{"compound": "InAl2P3", "space_group": "P3m1", "system": "at 2 GPa", "method": "PBEsol", "remark": "without LO-TO splitting", "highest zone-center phonon frequency [cm⁻¹]": 449}